Formula	Symmetry	Functional	Remark	Highest Γ-point phonon frequency [cm-1]
PtRhRu2	No. 99	PET-MAD-S 1.6 (machine-learned potential)	without LO-TO splitting	215
ScWO4	Cmmm	PET-OMat-S (machine-learned potential)	doubtful: it relaxed to a cell whose proportions differ from the given one's by over 8%; without LO-TO splitting	786
RhMnP	No. 62	PET-OMat-S (machine-learned potential)	without LO-TO splitting	430
Hf6Si2P	P-62m	PBEsol	without LO-TO splitting	407